DFT results

crystal & space group & functional & remark & magnetic moment [μB per atom] \\
\hline
NiFe3O6 & Cmmm & hybrid DFT (HSE06) & doubtful: the k-mesh, or the interpolation on it, may be too coarse & 0.54 \\